DFT results

Crystal & Space group & Method & Remark & Energy of mixing from TaB2 and NbB2 in the P6/mmm structure [meV/atom] \\
\hline
Ta$_{2}$NbB$_{6}$ & R$\bar{3}$m & WC & doubtful: it includes the strain energy of another functional's geometry & -3.373 \\